Task: estimate the BEEF-vdW result for the (100) surface of Co2NiAgAl4 in Cmmm (15.1 Å film).
Answer: density of states within about 0.2 eV of the Fermi level 0.511 states/eV per atom